| crystal | system | method | remark | reaction energy for chemisorption from the gas, with reaction at the surface (negative = exothermic) [eV] |
|---|---|---|---|---|
| CN adsorbed on α-cristobalite SiO2(101) with 4.9 single silanols per nm² | coverage 0.61 per nm², reacted: CHNO (with OH from the surface, on Si) | ωB97M-V//r2SCAN+rVV10 | the same calculation in r2SCAN+rVV10 missed its lab check; other products may be lower | -1.62 |
| Hf(MeCp)2Me(OMe) adsorbed on Si(100)-(2×1), with one Cl on each dimer atom | coverage 0.42 per nm², reacted: split into HfC13H17OCl (with Cl from the surface, unbound) and CH3 (on Si), 1 Hf-C bond opened | RPBE-D3//r2SCAN+rVV10 | not checked against measurements; other products may be lower | -1.73 |
| BuSH adsorbed on Mo(110), with half a layer of O in threefold hollows (2×1) | coverage 0.89 per nm², reacted: split into C4H9S (on Mo) and H (on Mo), 1 S-H bond opened | vdW-DF2 | not checked against measurements; other products may be lower | -1.52 |
| CF3COOH adsorbed on hydroxylated monoclinic HfO2(-111) with 2.3 × 10¹⁴ terminal and 2.3 × 10¹⁴ bridging OH per cm² | coverage 0.76 per nm², reacted: split into C2O2F3 (on Hf) and H (on O), 1 O-H bond opened | ωB97M-V//r2SCAN+rVV10 | not checked against measurements; other products may be lower | -2.72 |
| atomic Cl adsorbed on Ge(111), with one H on each top Ge atom | coverage 0.80 per nm², reacted: HCl (with H from the surface, unbound) | HSE06-D3//r2SCAN+rVV10 | not checked against measurements; other products may be lower | -1.65 |
| SiH3Cl/anatase TiO2(101) adsorption system with a bare substrate | coverage 0.86 per nm², reacted: split into SiH3 (on O) and Cl (on Ti), 1 Si-Cl bond opened | rev-vdW-DF2//r2SCAN+rVV10 | not checked against measurements; other products may be lower | -1.01 |
| SiI4 adsorption complex on OH-covered amorphous Al2O3, with 7.2 OH groups/nm² | coverage 0.90 per nm², reacted: split into SiI3 (on O) and I (unbound), 1 I-Si bond opened | RPBE-D3//r2SCAN+rVV10 | not checked against measurements; one small patch, and a learned potential made the glass; the surface is metastable, as it has a lower form; other products may be lower | -1.64 |
| BH3/(2×2)-O/Ir(111) with a quarter monolayer of fcc-site O | coverage 0.98 per nm², reacted: split into B (on Ir and O), 2 × H (on Ir) and OH (with O from the surface, unbound), 3 B-H bonds opened | vdW-DF2 | not checked against measurements; counts from the monomer, though the vapour can be largely dimers; other products may be lower | -2.97 |
| ZnEt2 adsorbed on hydroxylated wurtzite ZnO(0001), with 5.6 bridging OH per nm² | coverage 0.92 per nm², reacted: split into ZnC2H5 (on O) and C2H5 (on Zn), 1 Zn-C bond opened | rev-vdW-DF2//r2SCAN+rVV10 | not checked against measurements; the slab has an unscreened polarization field; other products may be lower | -1.61 |
| MoCl5 adsorbed on a bare RuO2(110) slab | coverage 0.85 per nm², reacted: split into MoCl3 (on O and Ru) and 2 × Cl (on Ru), 2 Mo-Cl bonds opened | rev-vdW-DF2 | the same calculation in r2SCAN+rVV10 missed its lab check; other products may be lower | -4.10 |
| TiCl4 adsorbate on a GaN(10-10) slab whose top Ga each carry one F and whose top N each carry one H | coverage 1.01 per nm², reacted: split into TiFCl3 (with F from the surface, on F) and Cl (on Ga), 1 Ti-Cl bond opened | r2SCAN+rVV10 | not checked against measurements; other products may be lower | -1.72 |
| HCl adsorbate on a hydroxylated monoclinic ZrO2(001) surface with a bridging OH coverage of 7.5 per nm² | coverage 0.93 per nm², reacted: split into Cl (on Zr) and H (on O), 1 Cl-H bond opened | ωB97M-V//r2SCAN+rVV10 | not checked against measurements; other products may be lower | -1.57 |